HISS + one-dimensional multiphonon theory with HSE06 coupling gives the Ge_Si–V_N complex in beta-Si3N4 in P63/m (N site surrounded by 3 Si atoms averaging 1.74 Å away, m_tot(q = -1) = 0 μB, m_tot(q = -2) = 1 μB, q = -1 not in its ground-state configuration) (remark: from an extrapolated curve; such values missed their lab check badly, and real capture can be far faster) an electron trapping cross-section at 300 K, direct multiphonon mechanism, trap charge -1 before capture of 7.7e-19 cm².